Simulation summary

According to r2SCAN+rVV10, pseudomorphic Cu on Rh(110) has a misfit strain ε_m of the film, referenced to its own fcc (110) (tensile positive) of 6.4 %.
At the r2SCAN+rVV10 level, pseudomorphic Ag/Ti(0001) shows a misfit strain ε_m of the film, referenced to its own fcc (111) (tensile positive) of 1.6 %.
According to r2SCAN+rVV10, pseudomorphic Fe/Nb(110) has a misfit strain ε_m of the film, referenced to its own bcc (110) (tensile positive) of 15.4 %.
At the r2SCAN+rVV10 level, pseudomorphic Os/Ir(111) shows a lattice misfit of the film to the substrate, relative to the film's own hcp (0001) (positive = film under tensile strain) of -0.7 %.